Computed values

Formula  Symmetry  Case  Theory  Mean atomic volume [Å³/atom]
Rb2ZrClI3Br2  Cm  [001] axis strained uniaxially by +3%  LDA  34.5